DFT (PBEsol) run on clean (0001) surface of ruthenium, band of the C-H stretch of CH3 bonded to Si (the higher in wavenumber of 2 such; one mode per cell) at the reacting site after the step SiMe3* → SiMe2* + Me* (earlier: SiMe3(NMe2) dissociates at its bond to NMe2), 1.0 nm² surface cell (remark: not checked against measurements; the product may have lower forms) finished: out-of-plane IR intensity per cell = 1.8 km/mol
DFT (r2SCAN) run on amorphous In-Ga-Zn-O (In:Ga:Zn = 3:1:1), Zn atom (bonded to 4 O; to 5 O without the defect; 2.57 Å from the defect) at an O vacancy with one H 3.6 Å away (charge -1; as H on metal; the missing O was bonded to 2 In and 1 Zn; the metals nearest to the vacant site are In at 1.6 Å, In at 2.1 Å, In at 2.2 Å, Zn at 2.6 Å and Zn at 3.1 Å) (remark: not checked against measurements; a learned potential made the glass; it may ionize in a larger cell; metals trap two of the electrons, and in HSE06 such forms are almost never as stable as charge +1; without the cell's charged background, about 0.2 eV higher per unit of positive charge; with the core hole its sign may differ) finished: ΔE_B(Zn 1s, initial state) with respect to the pristine-film Zn average = 0.60 eV, change in the atom's initial-state Zn 1s binding energy on introducing the defect = 0.46 eV
LAK on r2SCAN geometries run on amorphous In-Ga-Zn oxide (In:Ga:Zn = 5:1:6), O atom (of a hydroxyl; neighbours In at 2.19 Å (which has 5 O), In at 2.19 Å (6 O), In at 2.25 Å (5 O); H at 0.969 Å; 0.97 Å from the defect) at interstitial H (charge +1; as a hydroxyl; nearest metals In at 2.5 Å, In at 2.6 Å, In at 2.7 Å, Ga at 2.7 Å and Zn at 3.0 Å) (remark: such values missed their lab check; a learned potential made the glass) finished: electric quadrupole coupling constant C_Q of the O-17 nucleus = -6.15 MHz, quadrupolar asymmetry = 0.37
PBEsol ΔSCF on r2SCAN+rVV10 geometries run on adsorbate-free wurtzite-type ZnO(10-10), C atom (bonded to H and 2 O, and to O of the surface) of intact adsorbed HCOOH, surface coverage 0.75 nm⁻² (remark: at best metastable, as a reacted form is lower) finished: C 1s binding energy (referenced to the vacuum level of the adsorbate-free surface, calibrated to one measured line) = 293.78 eV